First-principles data

Formula & Space group & Case & Theory & Result \\
\hline
Al6PAs5 & Pm & - & PBE+D3(BJ) & calculated electronic band gap 1.3 eV \\
greenockite (cadmium sulfide) & - & neutral cadmium self-interstitial, 36 atoms per supercell & mBJ & largest single-site spin moment (m_max) 0.000 μB \\